[DFT (PBE)] BiNaS2 [C2/m]: relative energy E_rel (reference: Fdd2 ordering) = -20.93 meV/atom